Calculated properties

With r2SCAN+rVV10 and HSE06, we obtain for NaCl-type MnTe a high-frequency dielectric constant of 10.4, an ionic dielectric constant ε_ion of 15.1, a refr. index of 3.22, a birefringence of 0.000, an electronic zero-frequency reflectivity R(0) of 0.277 and an electronic polarizability of 8.79 Å³ per formula unit. In the lab, MnTe (P63/mmc) shows a refractive index of 3.26 (at 589 nm). In the lab, MnTe (hexagonal, P63/mmc) shows an electronic permittivity of 11.5 (single crystal, 300 K, unpolarised light, Kramers-Kronig of IR reflectance).
Calculations on Cs3Ba4(CO3)3F5 in No. 186 with hybrid DFT (HSE06) yield a high-frequency dielectric constant of 2.47, a refr. index of 1.57, a birefringence of 0.020, an electronic zero-frequency reflectivity R(0) of 0.049 and an electronic polarizability of 34.4 Å³ per formula unit.
With r2SCAN and r2SCAN+rVV10, we obtain for CsI3 in No. 62 a high-frequency dielectric constant of 4.27, an ionic dielectric constant ε_ion of 2.89, a refr. index of 2.07, a birefringence of 0.550, an electronic zero-frequency reflectivity R(0) of 0.121 and an electronic polarizability of 23.1 Å³ per formula unit.
With hybrid DFT (HSE06), we obtain for clinopyroxene CaCoSi2O6 a high-frequency dielectric constant of 3.01, a refr. index of 1.73, a birefringence of 0.033, an electronic zero-frequency reflectivity R(0) of 0.072 and an electronic polarizability of 10.6 Å³ per formula unit.
With hybrid DFT (HSE06), we obtain for Mg14CdZnO16 in No. 123 a high-frequency dielectric constant of 3.17, a refr. index of 1.78, a birefringence of 0.013, an electronic zero-frequency reflectivity R(0) of 0.079 and an electronic polarizability of 30.9 Å³ per formula unit.
Calculations on SrMnO(BO3) in Pnma with hybrid DFT (HSE06) yield a high-frequency dielectric constant of 3.57, a refr. index of 1.89, a birefringence of 0.203, an electronic zero-frequency reflectivity R(0) of 0.095 and an electronic polarizability of 9.12 Å³ per formula unit.
With DFT (r2SCAN), we obtain for CuAlGeS4 in No. 82 a high-frequency dielectric constant of 6.53, an ionic dielectric constant ε_ion of 2.23, a refr. index of 2.56, a birefringence of 0.096, an electronic zero-frequency reflectivity R(0) of 0.191 and an electronic polarizability of 21.8 Å³ per formula unit.
With hybrid DFT (HSE06), we obtain for SiSeS in No. 46 a high-frequency dielectric constant of 4.23, a refr. index of 2.06, a birefringence of 0.379, an electronic zero-frequency reflectivity R(0) of 0.119 and an electronic polarizability of 9.76 Å³ per formula unit.